When the gas-phase dissociative ionization e⁻ + CuH(acac) → Cu(acac)⁺ + H + 2 e⁻ (acac: acetylacetonato) is calculated with r²SCAN-D4//ωB97X-D3(BJ) (remark: not checked against measurements), the thermochemical threshold E_th(0 K) is 9.51 eV.
When the gas-phase ion-pair formation e⁻ + FeBr(CO)4 → FeBr(CO)3⁻ + CO⁺ + e⁻ is calculated with PBE0-D3(BJ)//ωB97X-D3(BJ) (remark: not checked against measurements; the double hybrid and the other functionals disagree), the thermochemical threshold E_th(0 K) is 12.32 eV.
When AsF3⁻ formation by electron attachment to gas-phase AsF4 with loss of a neutral fluorine atom is calculated with B2GP-PLYP-D3(BJ)//ωB97X-D3(BJ) (remark: not checked against measurements), the thermochemical threshold E_th(0 K) is 0.78 eV.
When the gas-phase dissociative electron attachment e⁻ + RhCp(chd) → Rh(chd)⁻ + Cp (chd: 1,3-cyclohexadiene) is calculated with B2GP-PLYP-D3(BJ)//ωB97X-D3(BJ) (remark: not checked against measurements; spin-contaminated), the thermochemical threshold E_th(0 K) is 4.63 eV.